Ga2PdLu (Cmcm) by optB86b-vdW -> V/N 17.7 Å^3/atom